Calculated properties

Q: What does ωB97X-D3(BJ) give for the TS of the ligand exchange CuCl(g) + GeH4(g) → CuH(g) + GeH3Cl(g) (via the spin-singlet route)?
A: The incipient Ge–Cl bond distance is 2.69 Å and the Mayer bond order (MBO) of the Ge–Cl bond being formed is 0.33.